Computed values

Hf2TiWSi8 (space group #21), neutral silicon vacancy (V_Si) (next to 2 Hf, 9 Si, 2 Ti and 1 W), 24-atom cell, chemical potentials of the pure elements by PET-OMAD-S (machine-learned potential) → defect formation enthalpy ΔHf 1.80 eV
CuZr2Sb3 (space group P-4m2), neutral Sb vacancy (8-fold site), 24-atom cell, from the pure elements by PBE (remark: doubtful: it includes the strain energy of another functional's geometry) → defect formation enthalpy ΔHf 2.87 eV
MgCdZnO3 (space group P21/m), neutral Zn-on-Mg antisite, 24-atom cell, from the pure elements by SevenNet-l3i5+D3(BJ) (machine-learned potential) → defect formation enthalpy ΔHf 2.92 eV
ZrTi3Si8 (space group #8), neutral titanium vacancy (V_Ti) (site 1 of 2), 24-atom cell, chemical potentials of the pure elements by revPBE (remark: doubtful: it includes the strain energy of another functional's geometry) → defect formation enthalpy ΔHf 3.29 eV
Ba2CuO2Cl (space group R-3m), neutral Cu vacancy, 24-atom cell, from the pure elements by PBE+D3 (remark: doubtful: it includes the strain energy of another functional's geometry) → defect formation enthalpy ΔHf 1.73 eV
Na6AuCuO4 (space group #65), neutral sodium vacancy (V_Na) (site 3 of 4), 48-atom cell, chemical potentials of the pure elements by RPBE (remark: doubtful: it includes the strain energy of another functional's geometry) → defect formation enthalpy ΔHf 2.33 eV
Sn2S3Te (space group #156), neutral sulfur-on-tin antisite defect (S_Sn) (next to 6 S), 24-atom cell, chemical potentials of the pure elements by PET-OMAD-S (machine-learned potential) (remark: doubtful: it includes the strain energy of another functional's geometry) → defect formation enthalpy ΔHf 2.69 eV
TaSi3C4 (space group #156), neutral tantalum vacancy (V_Ta), 32-atom cell, chemical potentials of the pure elements by PBE (remark: doubtful: it includes the strain energy of another functional's geometry) → defect formation enthalpy ΔHf 2.91 eV
Lu2NbVO8 (space group I-4), neutral Li interstitial, 24-atom cell, from the pure elements by RPBE (remark: doubtful: it includes the strain energy of another functional's geometry) → defect formation enthalpy ΔHf 0.11 eV
ScTiH4 (space group #166), neutral titanium vacancy (V_Ti), 24-atom cell, chemical potentials of the pure elements by PBEsol → defect formation enthalpy ΔHf 3.14 eV
Ga4TeSe3 (space group P3m1), neutral Se vacancy (site 3 of 3), 32-atom cell, from the pure elements by r²SCAN+rVV10 (remark: doubtful: it includes the strain energy of another functional's geometry) → defect formation enthalpy ΔHf 3.49 eV
Hg6SSe2Te3 (space group #156), neutral selenium vacancy (V_Se) (site 2 of 2), 36-atom cell, chemical potentials of the pure elements by r2SCAN → defect formation enthalpy ΔHf 1.28 eV
ZnAl2O4 spinel (space group Fd-3m), neutral Al-on-Zn antisite, 28-atom cell, from the pure elements by LDA → defect formation enthalpy ΔHf -0.24 eV
MgZnO2 (space group #156), neutral oxygen vacancy (V_O) (site 6 of 6), 36-atom cell, chemical potentials of the pure elements by revPBE (remark: doubtful: it includes the strain energy of another functional's geometry) → defect formation enthalpy ΔHf 3.58 eV
ScInGaN3 (space group #44), neutral nitrogen self-interstitial (N_i), -2.4% equibiaxial strain parallel to (001) ({001} of the underlying tetragonal lattice), 30-atom simulation cell, pure elements as reservoirs by SevenNet-l3i5+D3(BJ) (machine-learned potential) (remark: doubtful) → defect formation enthalpy ΔHf 1.36 eV
GeSn5N8 (space group #216), neutral nitrogen vacancy (V_N) (next to 1 Ge and 3 Sn), 28-atom cell, chemical potentials of the pure elements by SevenNet-0 (machine-learned potential) → defect formation enthalpy ΔHf 0.82 eV
W4SSe7 (space group P3m1), neutral S interstitial, 36-atom cell, from the pure elements by SevenNet-0 (machine-learned potential) (remark: doubtful: it includes the strain energy of another functional's geometry) → defect formation enthalpy ΔHf 2.01 eV
WSiC2 (space group #160), neutral carbon-on-tungsten antisite defect (C_W), 28-atom cell, chemical potentials of the pure elements by LAK (remark: doubtful: it includes the strain energy of another functional's geometry) → defect formation enthalpy ΔHf 1.52 eV
B1 indium nitride, neutral oxygen interstitial defect (O_i), 32-site supercell, μ_N at the N-rich limit by PBEsol → defect formation enthalpy ΔHf 0.27 eV
PbCdTe2 (space group #166), neutral cadmium vacancy (V_Cd), 28-atom cell, chemical potentials of the pure elements by PET-OMAD-S (machine-learned potential) → defect formation enthalpy ΔHf 1.35 eV
Nb2SSe3 (space group #156), neutral niobium vacancy (V_Nb) (next to 6 Se), 24-atom cell, chemical potentials of the pure elements by PBE (remark: doubtful: it includes the strain energy of another functional's geometry) → defect formation enthalpy ΔHf 4.08 eV
MgZn3S2Se2 (space group #156), neutral sulfur vacancy (V_S) (next to 3 Mg and 1 Zn), 32-atom cell, chemical potentials of the pure elements by PBE+D3 (remark: doubtful: it includes the strain energy of another functional's geometry) → defect formation enthalpy ΔHf 4.11 eV
Sn2Ge5Si5 (space group #6), neutral germanium vacancy (V_Ge) (site 3 of 5), 24-atom cell, chemical potentials of the pure elements by MACE-MPA-0 (machine-learned potential) → defect formation enthalpy ΔHf 2.15 eV
WMoTe4 (space group #164), neutral tellurium self-interstitial (Te_i), 36-atom cell, chemical potentials of the pure elements by PET-MAD-S 1.6 (machine-learned potential) (remark: doubtful: it includes the strain energy of another functional's geometry) → defect formation enthalpy ΔHf 2.27 eV